[DFT-r2SCAN] La4Ni3Pt [Pmm2, orthorhombic]: unscreened plasma energy of free electrons = 4.43 eV, least unscreened plasma energy over polarisations = 3.42 eV, lowest plasmon = 11.67 eV, plasmonic quality −ε1/ε2 at 633 nm = 0.11, sunlight absorbed by an opaque piece = 41 %, daylight through a 10 nm film = 23 %
[DFT-r2SCAN] TiTa5C3 [C2/m]: unscreened plasma energy of free electrons = 4.27 eV, least unscreened plasma energy over polarisations = 3.61 eV, lowest plasmon = 21.91 eV, sunlight absorbed by an opaque piece = 46 %, daylight through a 10 nm film = 25 %, width of hyperbolic range = 0.00 eV
[DFT-r2SCAN] W2Rh4Pt3 [C2/m, monoclinic]: unscreened plasma energy of free electrons = 4.31 eV, least unscreened plasma energy over polarisations = 3.17 eV, plasmonic quality −ε1/ε2 at 633 nm = 0.26, sunlight absorbed by an opaque piece = 29 %, daylight through a 10 nm film = 11 %, width of hyperbolic range = 0.00 eV
[DFT-r2SCAN] HfCrGe [I4/mmm, tetragonal]: unscreened plasma energy of free electrons = 3.39 eV, least unscreened plasma energy over polarisations = 2.56 eV, lowest plasmon = 18.02 eV, sunlight absorbed by an opaque piece = 47 %, daylight through a 10 nm film = 27 %, width of hyperbolic range = 0.00 eV
[r2SCAN+rVV10] La8P3SeS4 [R-3m, rhombohedral]: unscreened plasma energy of free electrons = 4.05 eV, least unscreened plasma energy over polarisations = 3.96 eV, lowest plasmon = 1.73 eV, width of clear window above plasmon = 0.35 eV, sunlight absorbed by an opaque piece = 51 %, daylight through a 10 nm film = 80 %
[DFT-r2SCAN] RuRh2Ga4 [I4/mmm, tetragonal]: unscreened plasma energy of free electrons = 4.37 eV, least unscreened plasma energy over polarisations = 3.93 eV, lowest plasmon = 18.43 eV, sunlight absorbed by an opaque piece = 42 %, daylight through a 10 nm film = 23 %, width of hyperbolic range = 0.00 eV
[DFT-r2SCAN] Nb2Rh3Zn [P4/mmm, tetragonal]: unscreened plasma energy of free electrons = 6.25 eV, least unscreened plasma energy over polarisations = 5.66 eV, lowest plasmon = 12.57 eV, plasmonic quality −ε1/ε2 at 633 nm = 0.05, sunlight absorbed by an opaque piece = 36 %, daylight through a 10 nm film = 16 %
[DFT-r2SCAN] La3Rh2In3 [C2/m, monoclinic]: unscreened plasma energy of free electrons = 2.85 eV, least unscreened plasma energy over polarisations = 2.40 eV, lowest plasmon = 12.04 eV, plasmonic quality −ε1/ε2 at 633 nm = 0.08, sunlight absorbed by an opaque piece = 44 %, daylight through a 10 nm film = 27 %
[DFT-r2SCAN] NbVB4 [P6/mmm, hexagonal]: unscreened plasma energy of free electrons = 6.60 eV, least unscreened plasma energy over polarisations = 6.49 eV, plasmonic quality −ε1/ε2 at 633 nm = 0.84, sunlight absorbed by an opaque piece = 31 %, daylight through a 10 nm film = 30 %, width of hyperbolic range = 0.00 eV
[DFT-r2SCAN] Pd8In2As [Immm]: unscreened plasma energy of free electrons = 4.55 eV, least unscreened plasma energy over polarisations = 3.79 eV, plasmonic quality −ε1/ε2 at 633 nm = 0.48, sunlight absorbed by an opaque piece = 36 %, daylight through a 10 nm film = 29 %, width of hyperbolic range = 0.00 eV
[DFT-r2SCAN] Pd5GeBi [P4/mmm, tetragonal]: unscreened plasma energy of free electrons = 4.19 eV, least unscreened plasma energy over polarisations = 4.09 eV, lowest plasmon = 19.58 eV, plasmonic quality −ε1/ε2 at 633 nm = 0.33, sunlight absorbed by an opaque piece = 38 %, daylight through a 10 nm film = 24 %
[DFT-r2SCAN] ZrNb2Sb [Cmcm, orthorhombic]: unscreened plasma energy of free electrons = 3.33 eV, least unscreened plasma energy over polarisations = 1.81 eV, lowest plasmon = 18.79 eV, sunlight absorbed by an opaque piece = 43 %, daylight through a 10 nm film = 23 %, width of hyperbolic range = 0.00 eV
[DFT-r2SCAN] EuAuCd [Pnma, orthorhombic]: unscreened plasma energy of free electrons = 2.53 eV, least unscreened plasma energy over polarisations = 2.19 eV, lowest plasmon = 8.58 eV, plasmonic quality −ε1/ε2 at 633 nm = 0.52, sunlight absorbed by an opaque piece = 37 %, daylight through a 10 nm film = 32 %
[r2SCAN+rVV10] BiTi2Se6 [C2/m, monoclinic]: unscreened plasma energy of free electrons = 2.12 eV, least unscreened plasma energy over polarisations = 1.16 eV, lowest plasmon = 7.00 eV, sunlight absorbed by an opaque piece = 60 %, daylight through a 10 nm film = 42 %, width of hyperbolic range = 0.00 eV
[DFT-r2SCAN] Ru3AuAl4 [Pmmm]: unscreened plasma energy of free electrons = 5.06 eV, least unscreened plasma energy over polarisations = 4.21 eV, lowest plasmon = 22.57 eV, sunlight absorbed by an opaque piece = 48 %, daylight through a 10 nm film = 27 %, width of hyperbolic range = 0.00 eV
[DFT-r2SCAN] W4Al11 [P-1, triclinic]: unscreened plasma energy of free electrons = 2.63 eV, least unscreened plasma energy over polarisations = 1.87 eV, lowest plasmon = 18.98 eV, sunlight absorbed by an opaque piece = 52 %, daylight through a 10 nm film = 23 %, width of hyperbolic range = 0.00 eV
[DFT-r2SCAN] V2CoIr [P4/mmm, tetragonal]: unscreened plasma energy of free electrons = 5.55 eV, least unscreened plasma energy over polarisations = 4.26 eV, lowest plasmon = 12.27 eV, plasmonic quality −ε1/ε2 at 633 nm = 0.00, sunlight absorbed by an opaque piece = 35 %, daylight through a 10 nm film = 10 %
[DFT-r2SCAN] SrIn3Ga2 [Immm, orthorhombic]: unscreened plasma energy of free electrons = 4.75 eV, least unscreened plasma energy over polarisations = 4.24 eV, lowest plasmon = 11.67 eV, plasmonic quality −ε1/ε2 at 633 nm = 0.22, sunlight absorbed by an opaque piece = 30 %, daylight through a 10 nm film = 15 %
[DFT-r2SCAN] Ba2Ag2Au15 [R-3m, rhombohedral]: unscreened plasma energy of free electrons = 3.95 eV, least unscreened plasma energy over polarisations = 3.63 eV, plasmonic quality −ε1/ε2 at 633 nm = 1.1, sunlight absorbed by an opaque piece = 32 %, daylight through a 10 nm film = 44 %, width of hyperbolic range = 0.00 eV
[DFT-r2SCAN] Sr2Rh2Cu3 [C2/m, monoclinic]: unscreened plasma energy of free electrons = 3.35 eV, least unscreened plasma energy over polarisations = 2.69 eV, lowest plasmon = 7.06 eV, plasmonic quality −ε1/ε2 at 633 nm = 0.29, sunlight absorbed by an opaque piece = 44 %, daylight through a 10 nm film = 34 %
[DFT-r2SCAN] Ba3Si5 [Cmcm, orthorhombic]: unscreened plasma energy of free electrons = 2.21 eV, least unscreened plasma energy over polarisations = 2.07 eV, lowest plasmon = 11.56 eV, sunlight absorbed by an opaque piece = 61 %, daylight through a 10 nm film = 41 %, width of hyperbolic range = 0.00 eV
[DFT-r2SCAN] YScPtGa [Amm2, orthorhombic]: unscreened plasma energy of free electrons = 3.26 eV, least unscreened plasma energy over polarisations = 2.12 eV, lowest plasmon = 12.28 eV, plasmonic quality −ε1/ε2 at 633 nm = 0.30, sunlight absorbed by an opaque piece = 42 %, daylight through a 10 nm film = 33 %
[DFT-r2SCAN] Ag8GaAl4 [Amm2]: unscreened plasma energy of free electrons = 5.85 eV, least unscreened plasma energy over polarisations = 4.62 eV, lowest plasmon = 10.25 eV, plasmonic quality −ε1/ε2 at 633 nm = 0.61, sunlight absorbed by an opaque piece = 25 %, daylight through a 10 nm film = 22 %
[DFT-r2SCAN] Ti4AgGaC2 [P63/mmc, hexagonal]: unscreened plasma energy of free electrons = 3.14 eV, least unscreened plasma energy over polarisations = 1.54 eV, lowest plasmon = 13.23 eV, sunlight absorbed by an opaque piece = 47 %, daylight through a 10 nm film = 29 %, width of hyperbolic range = 0.00 eV
[DFT-r2SCAN] Ni7AlSi2 [I4/mmm, tetragonal]: unscreened plasma energy of free electrons = 3.57 eV, least unscreened plasma energy over polarisations = 3.36 eV, lowest plasmon = 18.19 eV, plasmonic quality −ε1/ε2 at 633 nm = 0.55, sunlight absorbed by an opaque piece = 36 %, daylight through a 10 nm film = 28 %
[DFT-r2SCAN] CaPdSn3 [I4mm, tetragonal]: unscreened plasma energy of free electrons = 4.12 eV, least unscreened plasma energy over polarisations = 3.62 eV, lowest plasmon = 12.71 eV, sunlight absorbed by an opaque piece = 38 %, daylight through a 10 nm film = 17 %, width of hyperbolic range = 0.00 eV
[DFT-r2SCAN] Ba2Pd3AuGa4 [P-4m2]: unscreened plasma energy of free electrons = 4.22 eV, least unscreened plasma energy over polarisations = 2.93 eV, lowest plasmon = 11.10 eV, plasmonic quality −ε1/ε2 at 633 nm = 0.91, sunlight absorbed by an opaque piece = 31 %, daylight through a 10 nm film = 35 %
[DFT-r2SCAN] Ti2PtAgAl2 [P-6m2, hexagonal]: unscreened plasma energy of free electrons = 3.68 eV, least unscreened plasma energy over polarisations = 3.07 eV, lowest plasmon = 15.84 eV, plasmonic quality −ε1/ε2 at 633 nm = 0.03, sunlight absorbed by an opaque piece = 46 %, daylight through a 10 nm film = 28 %
[DFT-r2SCAN] Sc4AuSnN [Cmcm]: unscreened plasma energy of free electrons = 1.65 eV, least unscreened plasma energy over polarisations = 1.52 eV, lowest plasmon = 13.54 eV, sunlight absorbed by an opaque piece = 52 %, daylight through a 10 nm film = 26 %, width of hyperbolic range = 0.00 eV
[DFT-r2SCAN] Ti2Ni2Ga [P42/mnm, tetragonal]: unscreened plasma energy of free electrons = 3.07 eV, least unscreened plasma energy over polarisations = 2.21 eV, lowest plasmon = 15.59 eV, plasmonic quality −ε1/ε2 at 633 nm = 0.09, sunlight absorbed by an opaque piece = 40 %, daylight through a 10 nm film = 18 %
[DFT-r2SCAN] Ta4Cr3 [P6/mmm, hexagonal]: unscreened plasma energy of free electrons = 3.78 eV, least unscreened plasma energy over polarisations = 3.62 eV, lowest plasmon = 22.58 eV, sunlight absorbed by an opaque piece = 37 %, daylight through a 10 nm film = 12 %, width of hyperbolic range = 0.00 eV
[DFT-r2SCAN] AgAu4 [C2/m]: unscreened plasma energy of free electrons = 8.31 eV, least unscreened plasma energy over polarisations = 7.86 eV, plasmonic quality −ε1/ε2 at 633 nm = 6.6, sunlight absorbed by an opaque piece = 19 %, daylight through a 10 nm film = 63 %, width of hyperbolic range = 0.00 eV